First-principles data

CaLi4AsP (P2/m) by GGA-PBEsol => directional harmonic mean hole mass ⟨1/mh*⟩⁻¹ 0.357 m_0, formation energy referenced to the R-3m phases of CaLi4P2 and CaLi4As2 2.453 meV per atom
In3Ga3P2SbAs3 (P1) by r²SCAN => directional harmonic mean hole mass ⟨1/mh*⟩⁻¹ 0.084 m_0, formation energy referenced to the C222 phases of In3Ga3P2Sb4 and In3Ga3P2As4 8.981 meV per atom
V3Mo5N8 (vanadium molybdenum nitride) (P-3m1), neutral vanadium-on-Mo antisite defect (site 2 of 3), 32-atom cell, from the pure elements by r²SCAN => ΔEf -1.37 eV
cotunnite HfO2, Pb at the Hf position, 1 in 8 by r²SCAN => substitutional energy 8.91 eV
VNbO4 (C2/c), neutral V vacancy, 24-atom cell by LDA+U => M_tot per cell 3 Bohr magnetons, largest atomic spin magnetic moment 0.990 Bohr magnetons
Ag-Zn-In compound AgZn4In (F-43m) by GGA-PBEsol (remark: doubtful) => near-Fermi-level density of states (DOS, window half-width ≈ 0.4 eV) 0.354 states/eV per atom
Ru-Pd-Ga compound RuPdGa2 (P4/mmm), (110) surface plane, 8.6 Å film by r2SCAN+SOC => theoretical band gap 0.00 eV
Hf4TaSe10 (hafnium tantalum selenide) (P-1), Ti at the Hf position (site 1 of 2), 1 in 8 by vdW-DF-cx (remark: doubtful: it includes the strain energy of another functional's geometry) => substitutional energy 0.56 eV
Pt-Ag compound PtAg3 (Pm-3m), Li at the Ag position, 1 in 24 by HSE => substitutional energy -0.85 eV
HfZrSSe3 (Cm) by r2SCAN+D3(BJ) (remark: doubtful) => me* 0.56 m_0
TiSiC2 (P-4m2) by GGA-PBEsol => theoretical widest gap in the density of states around EF 0.366 eV, theoretical occupied-unoccupied gap 0.366 eV
ZrMo2N3 (zirconium molybdenum nitride) (P6_3/mcm) by PET-OMat-S (machine-learned potential) => Voigt–Reuss–Hill shear modulus 156.4 GPa, polycrystalline Young's modulus (Hill) 397.4 GPa, C11 410.6 GPa, C12 184.1 GPa, C13 208.9 GPa, C33 633.8 GPa
Ga7AlP8 (gallium aluminum phosphide) (Pm), neutral Ga monovacancy (site 3 of 5), 32-atom cell by HLE16 => M_tot per cell 3.002 Bohr magnetons, largest atomic spin magnetic moment 0.397 Bohr magnetons
Nb-Mo compound Nb4Mo, (110)-oriented film, about 10 Å thick ({310} on the underlying cubic axes), with Ta for the outermost Nb by GGA-PBEsol => WF 3.91 eV
Pt-Co-Ni compound Pt12Co2Ni (I4/m) by PBEsol+DMFT => maximum dynamically screened moment of a d shell in the paramagnetic state 1.679 Bohr magnetons, maximum instantaneous local moment of a d shell 1.932 Bohr magnetons, quasiparticle mass enhancement factor m*/mb 2.478
Hf9Zr3N5F (P1), far pair by PET-OMat-S (machine-learned potential) => energy of the pair relative to the two isolated defects -0.055 eV
SiGe (C2), As at the Ge position (site 2 of 3), 1 in 15 by GGA-PBEsol => substitutional energy 0.52 eV
Hf2STe3 (C2/m), 2D slab, 3 layers by r2SCAN+SOC => near-Fermi-level density of states (DOS, window half-width ≈ 0.2 eV) 0.154 states/eV per atom
Sr2Pt4AlSi3 (P-4m2) by r²SCAN => cell parameter a 4.295 Å, cell length c 10.08 Å
ZrPtSi (zirconium platinum silicide) (P6_3mc), (10-10) surface plane, 3.6 Å film by GGA-PBEsol => WF 4.81 eV
Hg4SSe2Te (P1) by optB88-vdW => theoretical occupied-unoccupied gap 0.000 eV
ScGeBiTe4 (R3m), sheet, 1 layer by GW (G0W0@r2SCAN) => theoretical band gap 1.44 eV
Ir-Pt compound Ir2Pt, (010)-oriented film, about 12 Å thick, with Co for the outermost Ir by PBEsol+DMFT => theoretical band gap 0.00 eV
fluorite-type AuAl2, Ag at the Au position, 1 in 8 by GGA-PBEsol => near-Fermi-level density of states (DOS, window half-width ≈ 0.4 eV) 0.294 states/eV per atom
Hf-Zr-Pd-In compound HfZrPd12In2 (I4/mmm) by GGA-PBEsol => mean atomic volume 15.6 Å³ per atom
RhO2 (rhodium oxide) (Pa-3), (110) surface plane, 6.8 Å film by GGA-PBEsol => specific surface energy 1.87 J m-2
LuBiO4 (lutetium bismuth oxide) (P2/c), (001) surface plane, 10.8 Å film by HISS => theoretical minimum vertical band gap 3.162 eV
CsRbAg2ZrTe4 (P2), Bi at the Te position (site 1 of 2), 1 in 16 by r2SCAN+rVV10 => M_tot per cell 1 Bohr magnetons, largest atomic spin magnetic moment 0.318 Bohr magnetons
KCoCl3 (potassium cobalt chloride) (P6_3/mmc), (10-10) surface plane, 11.8 Å film by HSE => IP 6.71 eV
Sr-Mg compound Sr3Mg2 (P4/mbm), Zr at the Sr position (4-fold site), 1 in 18 by r²SCAN (remark: doubtful: the k-mesh, or the interpolation on it, may be too coarse) => cell parameter a 8.915 Å, cell length c 5.204 Å, ⟨dNN⟩ (dopant site, 4-fold coordination) 3.254 Å
MgPtPdAl (F-43m), (110) surface, 8.7 Å film by GGA-PBEsol => specific surface energy 1.30 J m-2
W-Pt-Ag-Au compound W2Pt2AgAu (Imma) by HSE => theoretical band gap 0.00 eV